Compound & Symmetry & Case & Method & Remark & Result \\
\hline
Ag2CuSnSe4 & I-4 & Co_Cu center, site fraction 1/4 & PBEsol & - & mean density of states in a window of roughly ±0.4 eV centred on E$_{F}$ 0.466 states/eV per atom; spin polarization near the Fermi level 1.14 %; total spin magnetic moment of the cell 2.617 Bohr magnetons; maximum local spin moment 1.801 Bohr magnetons \\
tetragonal Ti$_{2}$CrCo & P4/mmm & (110) surface plane, 6.3 Å slab & r2SCAN & doubtful & WF 4.40 eV \\
orthorhombic CaCu$_{2}$O$_{3}$ & Pmmn & (100) surface plane, 8.1 Å slab & r2SCAN & - & E$_{surf}$ 0.66 J m⁻² \\
hexagonal SrCu$_{2}$Sn & P6$_{3}$/mmc & (10$\bar{1}$0) surface plane, 7.6 Å slab & LDA & doubtful: it includes the strain energy of another functional's geometry & E$_{surf}$ 1.18 J m⁻² \\